First-principles data

MgBe3Cd2Se6 [P1] / GGA-PBEsol / harmonic mean of the directional hole effective masses 0.391 m_0 / excess enthalpy over a mechanical mixture of Cc Be₂CdSe₃ and Cc Mg₂CdSe₃ 19.93 meV atom⁻¹
Cd₂Zn₃S₂Se₃ [Imm2, no. 44] / r²SCAN / harmonic mean of the directional hole effective masses 0.353 m_0
CrTe2I [C2/m] / r2SCAN+D3(BJ) / harmonic mean of the directional hole effective masses 0.324 m_0 / largest local magnetic moment (spin contribution) 3.290 μ_B
AcFBrI [R3m, no. 160], freestanding sheet, 2-layer stack / rVV10 / harmonic mean of the directional hole effective masses 0.709 m_0
Zn3Si2GeC3S3 [P31m] / GGA-PBEsol / harmonic mean of the directional hole effective masses 0.551 m_0 / modulus of rigidity (Hill average) 81.31 GPa / isotropic Young's modulus in the Voigt–Reuss–Hill (VRH) scheme 201.9 GPa / highest Γ-point phonon frequency of the simulation cell 717.7 cm⁻¹ / excess enthalpy over a mechanical mixture of P3m1 ZnGeCS and P3m1 ZnSiCS -4.081 meV atom⁻¹ / Poisson's ratio (Hill) 0.242
FrCs2NbO4 [I-42m] / mBJ (remark: doubtful) / harmonic mean of the directional hole effective masses 5.491 m_0
Ge2Bi2S5 [P-3m1] / r2SCAN+rVV10 / harmonic mean of the directional hole effective masses 0.371 m_0
SrCaPd₂O₆ [Amm2, no. 38] / SG4 / harmonic mean of the directional hole effective masses 2.194 m_0 / modulus of rigidity (Hill average) 72.56 GPa / isotropic Young's modulus in the Voigt–Reuss–Hill (VRH) scheme 187.5 GPa / highest Γ-point phonon frequency of the simulation cell 624.2 cm⁻¹ / Poisson's ratio (Hill) 0.292 / aggregate compressional wave velocity VP 6.290 km s⁻¹
K2MnGeF6 [R-3] / r²SCAN / harmonic mean of the directional hole effective masses 0.805 m_0 / largest local magnetic moment (spin contribution) 4.393 μ_B
Ge₅S₂Se₂Te [R3m, no. 160] / GGA-PBEsol (remark: doubtful: the gap is so narrow that the bands may be inverted) / harmonic mean of the directional hole effective masses 0.382 m_0
LiZrRhSn [F4̄3m, no. 216] / N12 (remark: doubtful) / harmonic mean of the directional hole effective masses 0.977 m_0
Li4OBrCl [Cmcm] / LAK (remark: doubtful) / harmonic mean of the directional hole effective masses 4.100 m_0